Calculated properties

- gas-phase reaction GaF3(NHMe2) → GaF3 + HNMe2: a collision-limit estimate on ωB97M(2)//PBE0-D3(BJ) (remark: not checked against measurements) upper-limit estimate of log10(k_∞ / s⁻¹) at T = 200 °C -1.6, upper-limit estimate of log10(k_∞ / s⁻¹) at T = 300 °C 1.8, upper-limit estimate of log10(k_∞ / s⁻¹) at T = 400 °C 4.2
- gas-phase reaction BCl3(NH3) → BCl3 + NH3: a collision-limit estimate on ωB97M(2)//PBE0-D3(BJ) (remark: not checked against measurements) upper-limit estimate of log10(k_∞ / s⁻¹) at T = 200 °C 6.8, upper-limit estimate of log10(k_∞ / s⁻¹) at T = 300 °C 8.6, upper-limit estimate of log10(k_∞ / s⁻¹) at T = 400 °C 10.0
- the gas-phase reaction SnMe(NH2)3 → SnMe(NH2)2 + NH2: a collision-limit estimate on PBE0-D3(BJ) (remark: not checked against measurements) upper-limit estimate of log10(k_∞ / s⁻¹) at T = 200 °C -14.0, upper-limit estimate of log10(k_∞ / s⁻¹) at T = 300 °C -8.3, upper-limit estimate of log10(k_∞ / s⁻¹) at T = 400 °C -4.4
- the gas-phase reaction Ni(MeCp)(allyl) → Ni(MeCp) + allyl: a collision-limit estimate on ωB97M(2)//PBE0-D3(BJ) (remark: not checked against measurements; far from the other functionals) upper-limit estimate of log10(k_∞ / s⁻¹) at T = 200 °C -26.4, upper-limit estimate of log10(k_∞ / s⁻¹) at T = 300 °C -18.3, upper-limit estimate of log10(k_∞ / s⁻¹) at T = 400 °C -12.6
- the gas-phase reaction SiMe3(NMe2) → SiMe2(NMe2) + Me: a collision-limit estimate on ωB97M(2)//PBE0-D3(BJ) (remark: not checked against measurements) upper-limit estimate of log10(k_∞ / s⁻¹) at T = 200 °C -23.8, upper-limit estimate of log10(k_∞ / s⁻¹) at T = 300 °C -16.5, upper-limit estimate of log10(k_∞ / s⁻¹) at T = 400 °C -11.3
- gas-phase reaction [WCl5]2 → 2 WCl5: a collision-limit estimate on ωB97M(2)//PBE0-D3(BJ) (remark: not checked against measurements; a ground state's spin is unsure; spin-orbit coupling is treated only roughly) upper-limit estimate of log10(k_∞ / s⁻¹) at T = 200 °C 10.0, upper-limit estimate of log10(k_∞ / s⁻¹) at T = 300 °C 11.6, upper-limit estimate of log10(k_∞ / s⁻¹) at T = 400 °C 12.7
- gas-phase reaction La(NMe2)3 → La(NMe2)2 + NMe2: a collision-limit estimate on ωB97M(2)//PBE0-D3(BJ) (remark: not checked against measurements) upper-limit estimate of log10(k_∞ / s⁻¹) at T = 200 °C -16.4, upper-limit estimate of log10(k_∞ / s⁻¹) at T = 300 °C -10.1, upper-limit estimate of log10(k_∞ / s⁻¹) at T = 400 °C -5.7
- gas-phase reaction ZnMe(OAc) → ZnMe + OAc: a collision-limit estimate on ωB97M(2)//PBE0-D3(BJ) (remark: not checked against measurements) upper-limit estimate of log10(k_∞ / s⁻¹) at T = 200 °C -31.5, upper-limit estimate of log10(k_∞ / s⁻¹) at T = 300 °C -22.8, upper-limit estimate of log10(k_∞ / s⁻¹) at T = 400 °C -16.7
- gas-phase reaction BaMe2 → BaMe + Me: a collision-limit estimate on PBE0-D3(BJ) (remark: not checked against measurements) upper-limit estimate of log10(k_∞ / s⁻¹) at T = 200 °C -4.9, upper-limit estimate of log10(k_∞ / s⁻¹) at T = 300 °C -1.2, upper-limit estimate of log10(k_∞ / s⁻¹) at T = 400 °C 1.4
- the gas-phase reaction HfCl(NMe2)3 → Hf(NMe2)3 + Cl: a collision-limit estimate on CCSD(T)//PBE0-D3(BJ) (remark: not checked against measurements) upper-limit estimate of log10(k_∞ / s⁻¹) at T = 200 °C -42.8, upper-limit estimate of log10(k_∞ / s⁻¹) at T = 300 °C -32.3, upper-limit estimate of log10(k_∞ / s⁻¹) at T = 400 °C -25.0
- gas-phase reaction MgCp(iPr) → MgCp + iPr: a collision-limit estimate on ωB97M(2)//PBE0-D3(BJ) (remark: not checked against measurements) upper-limit estimate of log10(k_∞ / s⁻¹) at T = 200 °C -5.5, upper-limit estimate of log10(k_∞ / s⁻¹) at T = 300 °C -1.3, upper-limit estimate of log10(k_∞ / s⁻¹) at T = 400 °C 1.6
- gas-phase reaction MoF4(OH) → MoF4 + OH: a collision-limit estimate on CCSD(T)//PBE0-D3(BJ) (remark: not checked against measurements) upper-limit estimate of log10(k_∞ / s⁻¹) at T = 200 °C -18.3, upper-limit estimate of log10(k_∞ / s⁻¹) at T = 300 °C -12.0, upper-limit estimate of log10(k_∞ / s⁻¹) at T = 400 °C -7.6
- gas-phase reaction CHCl3 → CCl3 + H: a collision-limit estimate on ωB97M(2)//PBE0-D3(BJ) (remark: not checked against measurements) upper-limit estimate of log10(k_∞ / s⁻¹) at T = 200 °C -26.2, upper-limit estimate of log10(k_∞ / s⁻¹) at T = 300 °C -18.7, upper-limit estimate of log10(k_∞ / s⁻¹) at T = 400 °C -13.3
- gas-phase reaction [AlH2Br]2 → 2 AlH2Br: a collision-limit estimate on ωB97M-V//PBE0-D3(BJ) (remark: not checked against measurements) upper-limit estimate of log10(k_∞ / s⁻¹) at T = 200 °C 4.1, upper-limit estimate of log10(k_∞ / s⁻¹) at T = 300 °C 6.4, upper-limit estimate of log10(k_∞ / s⁻¹) at T = 400 °C 8.0
- gas-phase reaction Ni(vtms)(CO)3 → Ni(vtms)(CO)2 + CO, vtms: vinyltrimethylsilane: a collision-limit estimate on PBE0-D3(BJ) (remark: not checked against measurements) upper-limit estimate of log10(k_∞ / s⁻¹) at T = 200 °C 10.5, upper-limit estimate of log10(k_∞ / s⁻¹) at T = 300 °C 11.8, upper-limit estimate of log10(k_∞ / s⁻¹) at T = 400 °C 12.7
- the gas-phase reaction SiH3(OMe) → SiH3 + OMe: a collision-limit estimate on ωB97M(2)//PBE0-D3(BJ) (remark: not checked against measurements) upper-limit estimate of log10(k_∞ / s⁻¹) at T = 200 °C -32.8, upper-limit estimate of log10(k_∞ / s⁻¹) at T = 300 °C -23.9, upper-limit estimate of log10(k_∞ / s⁻¹) at T = 400 °C -17.7
- the gas-phase reaction AlF3(CO) → AlF3 + CO: a collision-limit estimate on ωB97M(2)//PBE0-D3(BJ) (remark: not checked against measurements) upper-limit estimate of log10(k_∞ / s⁻¹) at T = 200 °C 10.3, upper-limit estimate of log10(k_∞ / s⁻¹) at T = 300 °C 11.4, upper-limit estimate of log10(k_∞ / s⁻¹) at T = 400 °C 12.2
- gas-phase reaction SeI2 → SeI + I: a collision-limit estimate on CCSD(T)//PBE0-D3(BJ) (remark: not checked against measurements; spin-orbit coupling is treated only roughly) upper-limit estimate of log10(k_∞ / s⁻¹) at T = 200 °C -0.2, upper-limit estimate of log10(k_∞ / s⁻¹) at T = 300 °C 2.6, upper-limit estimate of log10(k_∞ / s⁻¹) at T = 400 °C 4.5
- gas-phase reaction TiCp2F2 → TiCp2F + F: a collision-limit estimate on r2SCAN-D4//PBE0-D3(BJ) (remark: not checked against measurements) upper-limit estimate of log10(k_∞ / s⁻¹) at T = 200 °C -35.3, upper-limit estimate of log10(k_∞ / s⁻¹) at T = 300 °C -26.0, upper-limit estimate of log10(k_∞ / s⁻¹) at T = 400 °C -19.5
- gas-phase reaction Cr(CO)3 → Cr(CO)2 + CO: a collision-limit estimate on r2SCAN-D4//PBE0-D3(BJ) (remark: not checked against measurements; a ground state's spin is unsure) upper-limit estimate of log10(k_∞ / s⁻¹) at T = 200 °C 1.5, upper-limit estimate of log10(k_∞ / s⁻¹) at T = 300 °C 4.1, upper-limit estimate of log10(k_∞ / s⁻¹) at T = 400 °C 6.0
- gas-phase reaction Mn2(CO)10 → 2 Mn(CO)5: a collision-limit estimate on CCSD(T)//PBE0-D3(BJ) (remark: not checked against measurements; a large T1 diagnostic; the dimer is a loose pair) upper-limit estimate of log10(k_∞ / s⁻¹) at T = 200 °C -1.2, upper-limit estimate of log10(k_∞ / s⁻¹) at T = 300 °C 2.7, upper-limit estimate of log10(k_∞ / s⁻¹) at T = 400 °C 5.4
- the gas-phase reaction Ir(thd)(cod) → Ir(cod) + thd, cod: 1,5-cyclooctadiene, thd: 2,2,6,6-tetramethyl-3,5-heptanedionato: a collision-limit estimate on ωB97M(2)//PBE0-D3(BJ) (remark: not checked against measurements) upper-limit estimate of log10(k_∞ / s⁻¹) at T = 200 °C -35.8, upper-limit estimate of log10(k_∞ / s⁻¹) at T = 300 °C -25.5, upper-limit estimate of log10(k_∞ / s⁻¹) at T = 400 °C -18.3
- the gas-phase reaction InCl2(OSiH3) → InCl2 + OSiH3: a collision-limit estimate on PBE0-D3(BJ) (remark: not checked against measurements) upper-limit estimate of log10(k_∞ / s⁻¹) at T = 200 °C -18.8, upper-limit estimate of log10(k_∞ / s⁻¹) at T = 300 °C -12.2, upper-limit estimate of log10(k_∞ / s⁻¹) at T = 400 °C -7.6
- gas-phase reaction BMe2(OH) → BMe2 + OH: a collision-limit estimate on r2SCAN-D4//PBE0-D3(BJ) (remark: not checked against measurements) upper-limit estimate of log10(k_∞ / s⁻¹) at T = 200 °C -47.2, upper-limit estimate of log10(k_∞ / s⁻¹) at T = 300 °C -35.6, upper-limit estimate of log10(k_∞ / s⁻¹) at T = 400 °C -27.5